Simulation summary

Task: estimate the v2-sregTM result for In4NP2Sb (Pmm2).
Answer: density of states within about 0.2 eV of the Fermi level 0.120 states/eV per atom

Task: estimate the mBEEF result for MgAuY2 (Fm-3m) ((111)-plane biaxial strain: +2%, cell clamped out of plane).
Answer: density of states within about 0.2 eV of the Fermi level 0.724 states/eV per atom, mean Fermi velocity 4.055 10⁵ m/s, energy relative to the unstrained cell 8.524 meV/atom and mean in-plane stress, positive in tension 2.720 GPa